Calculated properties

r²SCAN+rVV10 predicts that the reaction O-WF5* + Si2H6 → O-WHF4* + SiH2(SiH3)F (ligand swap with a co-reactant; following O-H* + WF6 → O-WF5* + HF; the grafted W is bonded to one O of the surface) on α-cristobalite SiO2(101) with 4.9 single silanols per nm² (1.63 nm² cell) has a length of the new W-H bond in the product of 1.68 Å.